Within ωB97X-D3(BJ), gaseous SiFCl2I⁺ (doublet, cation of: dichlorofluoroiodosilane) is found to have a smallest Cl–Si–I valence angle of 98 deg, a largest Cl–Si–I bond angle of 107 deg and a F-Si-I bond angle of 103 deg.